VOF3 (space group P21/c); r2SCAN+rVV10 shifted to the HSE06 gap; refractive index n (λ → ∞) 1.76; ε_∞ 3.09; RI at 589 nm 1.79; optical anisotropy Δn in the long-wavelength limit 0.193; refractive-index anisotropy at 589 nm 0.207; Abbe number 34
cubic perovskite cesium lead chloride; r2SCAN shifted to the HSE06 gap with spin–orbit coupling; refractive index n (λ → ∞) 2.00; ε_∞ 4.00; RI at 589 nm 2.13; direct absorption edge (α = 1 μm⁻¹) 1.50 eV; theoretical onset–gap separation (E_onset − E_gap) 0.12 eV; direct absorption edge (α = 10 μm⁻¹) 3.04 eV
OsY6O12 (space group R-3); r2SCAN shifted to the HSE06 gap; refractive index n (λ → ∞) 2.15; ε_∞ 4.61; RI at 589 nm 2.19; optical anisotropy Δn in the long-wavelength limit 0.161; refractive-index anisotropy at 589 nm 0.099; direct absorption edge (α = 1 μm⁻¹) 1.52 eV
C6H10CuN2O6S (space group P-1); r2SCAN+rVV10 shifted to the HSE06 gap; refractive index n (λ → ∞) 1.64; ε_∞ 2.69; RI at 589 nm 1.66; optical anisotropy Δn in the long-wavelength limit 0.204; refractive-index anisotropy at 589 nm 0.213; Abbe number 39
BaAgInSe3 (space group P21/m); r2SCAN+rVV10 shifted to the HSE06 gap; refractive index n (λ → ∞) 2.74; ε_∞ 7.51; RI at 589 nm 3.11; optical anisotropy Δn in the long-wavelength limit 0.085; refractive-index anisotropy at 589 nm 0.186; direct absorption edge (α = 1 μm⁻¹) 1.70 eV
AmNa2IO6 (space group R-3); r2SCAN shifted to the HSE06 gap; refractive index n (λ → ∞) 1.90; ε_∞ 3.60; RI at 589 nm 1.97; optical anisotropy Δn in the long-wavelength limit 0.001; refractive-index anisotropy at 589 nm 0.007; direct absorption edge (α = 1 μm⁻¹) 2.74 eV
CuTi2P3O12 (space group R-3c); r2SCAN shifted to the HSE06 gap; refractive index n (λ → ∞) 1.95; ε_∞ 3.81; RI at 589 nm 2.22; optical anisotropy Δn in the long-wavelength limit 0.209; refractive-index anisotropy at 589 nm 0.464; direct absorption edge (α = 1 μm⁻¹) 2.18 eV
CeBr2Cl (space group Cmcm); r2SCAN+rVV10 shifted to the HSE06 gap; refractive index n (λ → ∞) 1.84; ε_∞ 3.40; RI at 589 nm 1.87; optical anisotropy Δn in the long-wavelength limit 0.086; refractive-index anisotropy at 589 nm 0.091; Abbe number 48
MnCaLi2I6 (space group R3); r2SCAN+U+rVV10 shifted to the HSE06 gap; refractive index n (λ → ∞) 2.04; ε_∞ 4.15; RI at 589 nm 2.11; optical anisotropy Δn in the long-wavelength limit 0.005; refractive-index anisotropy at 589 nm 0.008; Abbe number 22
Tl2CeS2Br2 (space group I4/mmm); r2SCAN+rVV10 shifted to the HSE06 gap; refractive index n (λ → ∞) 2.44; ε_∞ 5.94; RI at 589 nm 2.69; optical anisotropy Δn in the long-wavelength limit 0.184; refractive-index anisotropy at 589 nm 0.055; direct absorption edge (α = 1 μm⁻¹) 1.68 eV
C18H14N4O6Zn (space group P-1); r2SCAN+rVV10 shifted to the HSE06 gap; refractive index n (λ → ∞) 2.09; ε_∞ 4.35; RI at 589 nm 2.49; optical anisotropy Δn in the long-wavelength limit 1.012; refractive-index anisotropy at 589 nm 1.730; direct absorption edge (α = 1 μm⁻¹) 2.26 eV
K3RbCs2F6 (space group C2/m); r2SCAN shifted to the HSE06 gap; refractive index n (λ → ∞) 1.46; ε_∞ 2.12; RI at 589 nm 1.47; optical anisotropy Δn in the long-wavelength limit 0.003; refractive-index anisotropy at 589 nm 0.004; Abbe number 85
V3O5F3 (space group Cc); r2SCAN+U shifted to the HSE06 gap; refractive index n (λ → ∞) 2.22; ε_∞ 4.94; RI at 589 nm 2.41; optical anisotropy Δn in the long-wavelength limit 0.241; refractive-index anisotropy at 589 nm 0.369; direct absorption edge (α = 1 μm⁻¹) 2.44 eV
Np2NaCs3O9 (space group P-3m1); r2SCAN shifted to the HSE06 gap with spin–orbit coupling; refractive index n (λ → ∞) 2.08; ε_∞ 4.32; RI at 589 nm 2.19; optical anisotropy Δn in the long-wavelength limit 0.000; refractive-index anisotropy at 589 nm 0.002; direct absorption edge (α = 1 μm⁻¹) 2.51 eV
NaK2IBr6 (space group P-1); r2SCAN+rVV10 shifted to the HSE06 gap; refractive index n (λ → ∞) 2.33; ε_∞ 5.45; RI at 589 nm 3.05; optical anisotropy Δn in the long-wavelength limit 1.181; refractive-index anisotropy at 589 nm 2.528; direct absorption edge (α = 1 μm⁻¹) 2.47 eV
Zn3Cs2Se4 (space group Ibam); r2SCAN+rVV10 shifted to the HSE06 gap; refractive index n (λ → ∞) 2.25; ε_∞ 5.07; RI at 589 nm 2.36; optical anisotropy Δn in the long-wavelength limit 0.062; refractive-index anisotropy at 589 nm 0.075; Abbe number 15